With DFT-PBEsol, we obtain for BaSrTi2O6 (BST50) (space group Cm) (biaxial ε_∥ = -2%, (001) plane) (remark: doubtful) a longest distance from Sr to its first shell of neighbours of 2.850 Å.